Computed values

Within rigid-ion Morse (force field), orthorhombic MgZn3O4 in Amm2 is found to have a V/N of 12.3 Å^3/atom.

Within PBE, orthorhombic W2Si3Ge in Amm2 is found to have an a of 4.609 Å, a lattice parameter b of 4.610 Å, a c lattice constant of 7.970 Å, a density of 10.29 g/cm^3, an avg. NN distance rNN of 2.627 Å and a shortest interatomic distance of 2.604 Å.

Within r2SCAN, monoclinic Mn2VPO7 in Cm is found to have a total magnetic moment per atom of 0.91 μ_B/atom.

Fe incorporated on the Ti sublattice (Fe_Ti) (6-fold site) in tetragonal BST 50/50 in P4mm (substitution level 1/6) was studied in PBE0, where its calculated highest occupied to lowest unoccupied eigenvalue gap equals 0.000 eV, its total spin moment ms of the cell equals 4 Bohr magnetons and its maximum site-projected spin moment equals 3.461 Bohr magnetons.

Within PET-OMat-S (machine-learned potential), the (11-20) surface of InGaAlP3 in P3m1 (7.9 Å film) is found to have a surface energy γ of 0.67 J m-2.

Within optB88-vdW, orthorhombic In2GaP3 in Imm2 is found to have a calculated max. energy gap near EF of 0.690 eV and a calculated highest occupied to lowest unoccupied eigenvalue gap of 0.690 eV.

Within PBE, the (11-20) surface of CuPt-ordered In2PAs in R3m (4.2 Å film) is found to have an E_vac − E_CBM of 3.60 eV.

orthorhombic ZrTaW2Si8 in C222 was studied in PBE, where its density of states within about 0.4 eV of the Fermi energy equals 0.338 states/eV per atom.

Within WC, S incorporated on the P sublattice (S_P) in orthorhombic aluminium phosphide in Imm2 (+0.8% biaxial strain in the (110) plane, 1/16 doping) is found to have a calculated max. energy gap near EF of 1.314 eV and a calculated highest occupied to lowest unoccupied eigenvalue gap of 0.000 eV. Experimentally, undoped AlP (F-43m) has a band gap of 2.45 eV (300 K).

Within r2SCAN, the (100) surface plane of monoclinic Sr2LaTaAs4 in C2/m (7.1 Å thick film) is found to have a work function Φ of 1.91 eV.

monoclinic Zn2Cd3SSe2Te2 in Cm was studied in PBE, where its mean interatomic distance between zinc and its 4 nearest neighbouring atoms equals 2.521 Å and its mean interatomic distance between cadmium and its 4 nearest neighbouring atoms equals 2.752 Å.

The (100) surface plane of orthorhombic TaNbSb2 in Imm2 (3.7 Å thick film) was studied in PBE (remark: doubtful: it includes the strain energy of another functional's geometry), where its surface energy γ equals 1.17 J m-2.